Q: What does GGA-PBE give for Al(Sn) (site 1 of 3) in rhombohedral ordered Sn0.375Si0.625 in R3m, no. 160 (1 of 12 replaced)?
A: The length of lattice vector a is 4.157 Å, the unit-cell parameter c is 41.08 Å, the average bond length at the dopant site (4 nearest neighbors) is 2.522 Å and the volume change per atom is -1.261 %.

Task: estimate the PBE0@PBE result for the trigonal ordered Ga0.75Al0.25As (11-20) surface in P3m1, no. 156 (4.1 Å slab).
Answer: EA 3.10 eV

Q: What does WC give for the delta-TiH2 (110) surface in Fm-3m, no. 225 (10.8 Å slab) (remark: doubtful: it includes the strain energy of another functional's geometry)?
A: The E_surf is 1.85 J m⁻².

Task: estimate the PET-MAD-S 1.6 (machine-learned potential) result for orthorhombic Al3InAs2Sb2 in Pmm2, no. 25.
Answer: mean atomic volume 27.4 Å^3/atom

Q: What does rev-vdW-DF2 give for NbMoSe3Te in P3m1 (remark: doubtful: the average over energy may be far from the value at the Fermi level itself, and can even change the other way)?
A: The N(E) within ~0.4 eV of E_F is 0.474 states/eV per atom.

Q: What does MACE-MPA-0 (machine-learned potential) give for As substituting for Si in B20 CoSi in P213 (1 in 16)?
A: The ΔE_sub is 1.48 eV.

Task: estimate the GGA-PBE result for Pb substituting for Ga in GaAlN2 in P3m1 (1 in 9).
Answer: total magnetic moment per cell 0.924 μ_B and largest atomic spin magnetic moment 0.168 μ_B

Q: What does PET-OMAD-S (machine-learned potential) give for tetragonal In4Sb2AsP in P-42m, no. 111?
A: The polycrystalline shear modulus in the Voigt-Reuss-Hill approximation is 21.80 GPa, the isotropic Young's modulus in the Voigt–Reuss–Hill (VRH) scheme is 56.86 GPa, the highest Gamma-point phonon wavenumber of the calculated cell is 279.9 cm-1, the formation energy referenced to the P-43m phases of In4AsP3 and In4Sb3As is 21.98 meV atom⁻¹, the ν_VRH is 0.304 and the H_V (empirical estimate) is 3.292 GPa.